When RuCoNiAl3 [P-3m1] (P-3m1 order with 100% unlike pairs) is calculated with TPSS (remark: doubtful: it includes the strain energy of another functional's geometry), the relative energy vs. P3m1 ordering is -1.527 meV/atom.
When Ga$_2$SbAs [P1, #1] (Cm atomic arrangement with 58% mixed pairs) is calculated with PET-OMat-S (machine-learned potential), the relative energy vs. P3m1 ordering is -5.515 meV/atom.
We ran rev-vdW-DF2 on WSSe [P-6m2] (P-6m2 order with 0% unlike pairs) and found that its relative energy vs. P3m1 ordering is 2.108 meV/atom.
We ran TPSS on Zr$_3$NbAl$_2$C$_2$ [P$\bar{3}$m1, #164] (P$\bar{3}$m1 atomic arrangement with 0% mixed pairs) (remark: doubtful: it includes the strain energy of another functional's geometry) and found that its relative energy vs. P3m1 ordering is 9.214 meV/atom.
When In$_4$Sn$_4$BiSb$_3$ [Pm, #6] is calculated with PET-MAD-S 1.6 (machine-learned potential), the relative energy vs. P3m1 ordering is -0.481 meV/atom.
We ran HSE06 on Au$_2$SnBi [P$\bar{6}$m2, #187] (P$\bar{6}$m2 atomic arrangement with 50% mixed pairs) (remark: doubtful: it includes the strain energy of another functional's geometry) and found that its relative energy vs. P3m1 ordering is 1.146 meV/atom.
We ran optPBE-vdW on Hf3ZrSb2As2 [P-3m1] (P-3m1 order with 20% unlike pairs) (remark: doubtful: it includes the strain energy of another functional's geometry) and found that its relative energy vs. P3m1 ordering is 0.017 meV/atom.